[HSE] ordered CdSe₀.₅S₀.₅ [P3m1], native Se interstitial (Seᵢ): (+2/+1) CTL above the VBM = 0.33 eV, (+2/+1) CTL below the CBM = 1.40 eV, (+1/0) CTL above the VBM = 0.45 eV, donor ionization energy (+1/0) = 1.28 eV
[r2SCAN with HSE06 band edges] AgCu2SbS4 [I-42m], W on Sb's site: (+1/0) CTL above the VBM = 0.70 eV, donor ionization energy (+1/0) = 0.01 eV
[HSE] HgCd₂Te₃ [Cmc2₁], F-on-Te substitution (F_Te), site 4a at 0 0.17 0.37: (+1/0) CTL above the VBM = 1.06 eV, donor ionization energy (+1/0) = 0.00 eV
[HSE] Bi₂GeO₅ [Cmc2₁], Dy-on-Bi substitution (Dy_Bi) (remark: further charges may be stable; 4f levels left out): (+2/0) CTL above the VBM = 0.60 eV, (+2/0) CTL below the CBM = 3.19 eV
[DD-RSH-CAM] ZrSnF₆ [P2/c], native Sn interstitial (Snᵢ): (−1/−2) CTL above the VBM = 5.14 eV, (−1/−2) CTL below the CBM = 1.43 eV
[PBE0] HfO₂ [Pca2₁], Ta-Y pair (Ta_Hf–Y_Hf) (remark: some electrons of Ta_Hf–Y_Hf(-5) may be the host's own; Ta_Hf–Y_Hf(-5) may not be converged; some electrons of Ta_Hf–Y_Hf(-6) may be the host's own; Ta_Hf–Y_Hf(-6) may not be converged): (−5/−6) CTL above the VBM = 6.09 eV
[r2SCAN+rVV10 with HSE06 band edges] Sc₂CF₂ [P3̄m1], native C interstitial (Cᵢ): (+1/0) CTL above the VBM = 0.98 eV, donor ionization energy (+1/0) = 0.87 eV, acceptor ionization energy (0/−1) = 1.30 eV, (0/−1) CTL below the CBM = 0.55 eV, (−1/−2) CTL above the VBM = 1.47 eV, (−1/−2) CTL below the CBM = 0.38 eV
[HSE] α-quartz SiO2 [P3221], Zr on Si's site next to a vacancy of Si (remark: Zr_Si–v_Si(-2) can rearrange into a lower defect; Zr_Si–v_Si(-2) may not be converged; Zr_Si–v_Si(-4) can rearrange into a lower defect; Zr_Si–v_Si(-4) has rearranged away from the named sites; Zr_Si–v_Si(-4) may not be converged; Zr_Si–v_Si can rearrange into a lower defect): (−2/−4) CTL above the VBM = 5.95 eV, (−2/−4) CTL below the CBM = 1.83 eV